DFT results

- pristine Si(100) in the p(2×2) asymmetric-dimer structure, band of the symmetric C-H stretch of CH2 bonded to C and N (the higher in wavenumber of 2 such; one mode per cell) at the reacting site after the step Hf(NEtMe)4 → Hf(NEtMe)3* + NEtMe*, lateral cell size 1.2 nm²: rev-vdW-DF2 (remark: not checked against measurements; the product may have lower forms) IR intensity per cell with the field normal to the surface 0.7 km/mol